{"compound": "Mn2SbAs", "space_group": "P-6m2, hexagonal", "method": "PET-OMat-S (machine-learned potential)", "remark": "doubtful: the cell and its end members may not have kept one structure", "energy of mixing from MnSb and MnAs in the P63/mmc structure [meV/atom]": 36.25}